First-principles data

* TiSnS4 (P3m1): r2SCAN+D3(BJ) CBM effective mass 0.90 m₀
* IrNiCu (I4mm), at 5 GPa: DFT (r2SCAN) (remark: without LO-TO splitting) maximum zone-center phonon frequency (no LO-TO splitting) 274 cm⁻¹
* BeHgMnTe3 (Imm2): hybrid DFT (HSE06) (remark: not the ground state) calculated band-gap energy 1.34 eV
* Cu<sub>2</sub>GeS<sub>2</sub>Te (Imm2, orthorhombic), at 12 GPa: hybrid DFT (HSE06) calculated lowest direct band-gap energy E<sub>dir</sub> 1.626 eV
* MgGeN2 (R3m): DFT (PBEsol) elastic tensor component C<sub>33</sub> 299.5 GPa, elastic tensor component C<sub>44</sub> 51.77 GPa, VRH Poisson's ratio 0.284, longitudinal acoustic velocity (polycrystalline average) 7.303 km/s, polycrystalline transverse sound velocity 4.011 km/s, Debye temperature (elastic) 581.7 K
* S<sub>2</sub>Se<sub>4</sub>Sn<sub>2</sub>Zr (P3m1, trigonal), under uniaxial strain of +2.4% in the [0001] direction, other dimensions fixed: HSEsol calculated lowest direct band-gap energy E<sub>dir</sub> 1.572 eV
* Hf<sub>2</sub>NSi (Immm, orthorhombic): hybrid DFT (HSE06) (remark: without LO-TO splitting) maximum zone-center phonon frequency (no LO-TO splitting) 669 cm⁻¹
* AsTiZr (I4/mmm, tetragonal), at 15 GPa: hybrid DFT (HSE06) calculated band-gap energy 0.00 eV
* Cl<sub>4</sub>Cs<sub>2</sub>FZn (P4/mmm, tetragonal): SevenNet-l3i5 (machine-learned potential) elastic tensor component C<sub>44</sub> 10.92 GPa, largest normal-mode wavenumber at the simulation cell's Brillouin-zone center 176.1 cm⁻¹, VRH Poisson's ratio 0.281, longitudinal acoustic velocity (polycrystalline average) 2.775 km/s, polycrystalline transverse sound velocity 1.533 km/s, Debye temperature (elastic) 159.6 K
* TaPd2 (Cmcm): hybrid DFT (HSE06) (remark: doubtful) E<sub>form</sub> -0.60 eV/atom
* Ca<sub>2</sub>MgN<sub>2</sub> (C2/m, monoclinic), -1% equibiaxial strain in (001): DFT (PBEsol) cell volume per atom 16.7 Å^3/atom
* Br<sub>5</sub>ClInSr<sub>2</sub>Tl (P1, triclinic): optB88-vdW calculated lowest direct band-gap energy E<sub>dir</sub> 3.559 eV
* HfO<sub>8</sub>SiTi<sub>2</sub> (Cmm2, orthorhombic), at 4.5 GPa: DFT (LDA) calculated lowest direct band-gap energy E<sub>dir</sub> 1.646 eV
* SrSnO3 (C2/m): vdW-DF E<sub>form</sub> -2.28 eV/atom
* O<sub>9</sub>YZr<sub>4</sub> (P1, triclinic): DFT (PBEsol) calculated band-gap energy 0.00 eV
* Cu2InAlOSe3 (P1, triclinic): DFT (r2SCAN) lowest zone-center optical phonon frequency (negative if imaginary) 47.63 cm⁻¹